Compound	Symmetry	System	Theory	Remark	Formation energy [eV]
KAg3Se2	C2/m	neutral Ag vacancy (next to 6 Ag and 3 Se), 36-atom cell, from the pure elements	vdW-DF-C09	doubtful: it includes the strain energy of another functional's geometry	1.00
trigonal Mo₃NbS₇Se	P3m1, trigonal	neutral S on the Mo site (S_Mo) (site 1 of 3), supercell size: 36 atoms, reference: pure elements	PBE+D3(BJ)	-	5.99
orthorhombic ReMo₂TiS₈	Pmm2, orthorhombic	neutral S on the Mo site (S_Mo) (site 2 of 2), supercell size: 24 atoms, reference: pure elements	r²SCAN	doubtful: it includes the strain energy of another functional's geometry	4.98
tetragonal tungsten hemiboride	I4/mcm, tetragonal	neutral W vacancy (V_W), 24-atom supercell at -2% equibiaxial strain parallel to (001), B-rich growth conditions	r²SCAN	-	2.05